Crystal & Space group & System & Theory & Remark & Result \\
\hline
interstitial O near the SiO$_2$ interfaces with the +c and −c polar faces of 4H-SiC (interface model 3) & - & 2.8 Å into the amorphous SiO2 from interface 1, the Si face, (0001), of 4H-SiC against SiO2, bonded to 2 Si at charge 0, bonded to 2 Si at charge -2 & TASK & one site in one model; shallow levels aren't counted; the defect moves or rebonds away from this site & equilibrium charge state for E$_F$ = E$_{VBM}$ of 4H-SiC 0.00 e; stable charge state at the CBM of 4H-SiC -2 e \\
CH2CH2I adsorbed on Ru(0001) precovered with 2.9 tmm per nm² & - & 1.02 nm² cell, tmm: trimethylenemethane & rev-vdW-DF2 & this method missed its lab check on clean surfaces; an adsorbed state may be short-lived & ΔE$_f$ (vs. CH$_4$(g), HI(g), H$_2$(g)) 1.88 eV \\
aqueous Hf-O scission with H$_3$PO$_4$ as the etching species (Hf(OH)$_3$-OHf(OH)$_3$ cluster for HfO$_2$) & - & 3 further explicit waters, etchant at 1 mol/L, a path on which the metal first binds the new group & LC-ωPBE-D3(BJ)/SMD//B3LYP-D4 & this method missed its lab check; includes the metal's uptake of water; the metal may hold too few waters; forms with a further bridge, which can be much lower, were left out & Gibbs free energy of the first transition state (Hf-O bond formation) relative to the separated reactants at 25 °C -98.9 kJ/mol; intermediate free energy referenced to the free reactants (bond not yet broken, entering group other than water bonded to the metal, 25 °C) -153.3 kJ/mol; ΔG of TS2 vs. separated reactants (Hf–O cleavage, 25 °C) -111.7 kJ/mol; free energy of the product complex with respect to the isolated reactants at 25 °C -114.5 kJ/mol \\
second intermediate in the aqueous cleavage of the Si-N bond of Si(NH2)(OH)2-NHSiH3 (a cluster model of silicon nitride) by HO2⁻ (keeping its O-O bond) & - & 3 further explicit waters, etchant at 1 mol/L, associative path; at this point: adduct & B3LYP-D4/C-PCM & - & length of the Si–N bond to the leaving group 2.083 Å \\
alpha-quartz SiO2 & P3221 & S on O's site next to interstitial F, in its lowest form at each charge & HSE & not checked against measurements & charge-state transition level (1+/0) referenced to the VBM 2.19 eV; d(E$_T$ − E$_V$)/dp, +1/0 level 111 meV/GPa; pressure dependence of the (+1/0) level depth below E$_C$, d(E$_C$ − E$_T$)/dP -6 meV/GPa \\
zinc-blende gallium monoarsenide & F$\bar{4}$3m & technetium atom occupying a gallium lattice site, μ$_{tot}$(q = +1) = 1 μB, μ$_{tot}$(q = 0) = 0 μB & DD-r2SCAN & such values missed their lab check & Franck–Condon shift d$_{FC}$ in charge state +1, from the geometry of charge state 0 0.07 eV; HR factor, q = +1, starting at the q = 0 geometry 3.0; effective mode energy in charge state +1, one-dimensional +1/0 configuration coordinate 20 meV; Franck–Condon shift d$_{FC}$ in charge state 0, from the geometry of charge state +1 0.07 eV; HR factor, q = 0, starting at the q = +1 geometry 3.0; effective mode energy in charge state 0, one-dimensional +1/0 configuration coordinate 21 meV \\
elementary step TaF* → Ta* + F* on the Al-terminated Al$_3$Ta(110) surface bearing 8.6 pre-adsorbed F per nm² & - & 1.4 nm² cell & rev-vdW-DF2 & this method missed its lab check on clean surfaces' barriers; the surface itself rearranges; the layer rearranges into a higher form than its reference, and a lower one may exist; the barrier may be too high, as the path starts above the reactants' lowest state; the saddle has no imaginary mode on a rigid slab & activation barrier relative to the adsorbed reactant 2.25 eV \\
ordered Hf$_{0.5}$Zr$_{0.5}$O$_2$ & Pc & ($\mathrm{Sr_{Hf}}$–$\mathrm{Ta_{Hf}}$) defect complex, polar orthorhombic phase, Hf and Zr in alternate (001) planes, charge 0, spin 1/2, about C1 symmetry, nucleus: Zr with 7 O at 2.01 to 2.33 Å, 2.1 Å from the atom with the most spin & DD-PBE0 on HSE06 geometries & this charge is never the stable one; the isotropic part lacks core polarization & ⁹¹Zr anisotropic hyperfine coupling constant b (A∥ = a + 2b) 0.82 MHz \\